## TaIrO4 (space group C2/m), (001) surface, 12.7 Å film
OFR2 results
ionization energy: 4.18 eV

## CoNi4Cu5 (space group C2/m), (100) surface, 12.4 Å film
EAM (force field) results
surface energy: 1.86 J m⁻²

## kotulskite (PdTe), (101̄0)-oriented surface, 14.4 Å slab
r2SCAN results
electron work function: 4.93 eV

## CHf₂N₃Nb₂ (space group P4/mmm), neutral N vacancy (next to 4 Hf and 2 Nb), 32-site supercell, all Δμ = 0 relative to the elemental phases
HSE06 results
remark: doubtful: it includes the strain energy of another functional's geometry
energy of formation: 2.55 eV

## Al₅Co₄Ir (space group P4/mmm), (101)-oriented surface, 11.2 Å slab
HSE12s results
calculated band-gap energy: 0.00 eV

## Pt₂Si (space group P31m), substitutional Fe on the Si site (9-fold site), sublattice concentration 1/9
r2SCAN results
ΔE_sub: 1.90 eV

## CdS₂Sn (space group P6₃mc), (101̄0)-oriented surface, 14.1 Å slab
PET-MAD-S 1.6 (machine-learned potential) results
remark: doubtful: the cells may differ in a second way, such as a distortion that only some of them made, so their differences needn't come from the stated change
surface energy: 0.14 J m⁻²

## NiRuSi₂Ta₂ (space group R3m)
PBEsol results
elastic stiffness constant C13: 139.6 GPa
elastic stiffness constant C33: 340.7 GPa
elastic stiffness constant C44: 83.54 GPa
VRH Poisson's ratio: 0.314
polycrystalline longitudinal elastic wave velocity vl: 5.617 km/s
isotropic aggregate VS: 2.927 km/s